Within r²SCAN on HSE06 geometries, Mg on Si's site next to N on O's site in alpha-quartz SiO2 (space group P3221) (charge +2, spin 1/2, about C1 symmetry, nucleus: O with 1 N at 1.47 Å, 1 Si at 1.70 Å and 1 Mg at 2.00 Å, 1.47 Å from the atom with the most spin) (remark: in a test radical the isotropic part was over 25% off the all-electron value) is found to have a Fermi contact hyperfine coupling a_iso of ¹⁷O of -14.7 MHz and an electron–nuclear dipolar coupling constant T for ¹⁷O (A∥ = A_iso + 2T) of -11.3 MHz.

Al(Hf) in monoclinic hafnia (charge +1, spin 1, about C1 symmetry, nucleus: O with 1 Al at 2.10 Å and 2 Hf at 2.25 to 2.36 Å, with the most spin) was studied in DD-PBE0 on HSE06 geometries (remark: a lower, rearranged state exists), where its Fermi contact hyperfine coupling a_iso of ¹⁷O equals -25.5 MHz, its electron–nuclear dipolar coupling constant T for ¹⁷O (A∥ = A_iso + 2T) equals -62.2 MHz, its ¹⁷O C_Q equals -13.7 MHz and its integrated spin magnetization in the atom's Voronoi volume equals 0.885 electrons.